Computed values

amorphous Al2O3 with 7.2 OH per nm², etch step HF(g) → F (on 1 Al) + H (on 1 O) (HF splitting its H-F bond, starting over Al and O), 1.11 nm² cell by rev-vdW-DF2//r2SCAN+rVV10 (remark: not checked against measurements; one patch of a glass that a learned potential made; the surface is metastable, as it has a lower form) -> reactant adsorption energy before reaction (negative means binding) -0.90 eV, E(product) − E(separated reactants) -0.93 eV, energy of the lowest-lying product found for the same dissociation relative to the separated reactants (connectivity may differ from that written) -1.24 eV